First-principles data

* Zr₃Mn₄Ge₄ (Immm, #71): r2SCAN volume dependence of the magnetic moment, ∂ln m/∂ln V 1.12, modulus of hydrostatic compression 110 GPa
* Fe₅Sn (P3̄m1, #164): r2SCAN volume dependence of the magnetic moment, ∂ln m/∂ln V 0.65, modulus of hydrostatic compression 142 GPa